crystal	space group	functional	calculated band gap [eV]
tetragonal PbCs₂Cl₂At₂	I4/mmm, #139	LDA	2.16